Calculations on RbZn2(BO3)F2 (R32) with HSE06 yield a calculated E_gap of 5.66 eV.
Calculations on YCuBi2 (P4/nmm) with r2SCAN yield a calculated E_gap of 0.00 eV.
Calculations on BeClF (Cc) with r2SCANh yield a calculated E_gap of 7.74 eV.
Calculations on CuGaI4 (Pc) with HSE06 yield a calculated E_gap of 2.85 eV.